planar-constrained hexagonal h-GaN with 8.33% of the cations replaced by Zn and 8.33% by Si (clamped to the wurtzite phase's (0001) plane at -2% biaxial strain, one quasi-random Ga40Zn4Si4N48 cell) was studied in r2SCAN+rVV10, where its Bader charge of Ga (average) equals 1.68 e, its Bader charge of Zn (average) equals 1.08 e, its Bader charge of Si (average) equals 3.16 e and its Bader charge of N (average) equals -1.75 e.

Within r2SCAN+rVV10, planar-constrained hexagonal h-GaN with 8.33% of the cations replaced by Zn and 8.33% by Hf (clamped to the wurtzite phase's (0001) plane at -2% biaxial strain, one quasi-random Ga40Zn4Hf4N48 cell) is found to have a Bader charge of Ga (average) of 1.68 e, a Bader charge of Zn (average) of 1.10 e, a Bader charge of Hf (average) of 2.36 e and a Bader charge of N (average) of -1.69 e.

Cr-doped layered hexagonal GaN (8.33% of cation sites, layers held flat) (stress-free, one quasi-random Ga44Cr4N48 cell) was studied in r2SCAN+rVV10, where its Bader charge of Ga (average) equals 1.71 e, its Bader charge of Cr (average) equals 1.62 e and its Bader charge of N (average) equals -1.70 e.

B3-type GaN with cation-site occupancies of 25% Be and 25% Ge (stress-free, one quasi-random Ga24Be12Ge12N48 cell) was studied in r2SCAN+rVV10, where its Bader charge of Ga (average) equals 1.65 e, its Bader charge of Ge (average) equals 2.06 e, its Bader charge of Be (average) equals 1.73 e and its Bader charge of N (average) equals -1.77 e.

Ga:Hf0.75Zr0.25O2 in the non-polar Pbcn phase, with Ga on 12.5% of cation sites and compensating V_O on 3.12% of O sites (stress-free, one quasi-random Hf21Zr7Ga4O62 cell) was studied in r2SCAN+rVV10, where its Bader charge of Ga (average) equals 2.01 e, its Bader charge of Hf (average) equals 2.73 e, its Bader charge of Zr (average) equals 2.70 e and its Bader charge of O (average) equals -1.36 e.

planar-constrained hexagonal h-GaN with 16.7% of the cations replaced by Be and 16.7% by Hf (stress-free, one quasi-random Ga32Be8Hf8N48 cell) was studied in r2SCAN+rVV10, where its Bader charge of Ga (average) equals 1.68 e, its Bader charge of Be (average) equals 1.74 e, its Bader charge of Hf (average) equals 2.36 e and its Bader charge of N (average) equals -1.80 e.

layered hexagonal (held flat) GaN with Gd on 33.3% of the cation sites (clamped to the wurtzite phase's (0001) plane at +3% biaxial strain, one quasi-random Ga32Gd16N48 cell) was studied in r2SCAN+rVV10, where its Bader charge of Ga (average) equals 1.61 e, its Bader charge of Gd (average) equals 1.89 e and its Bader charge of N (average) equals -1.71 e.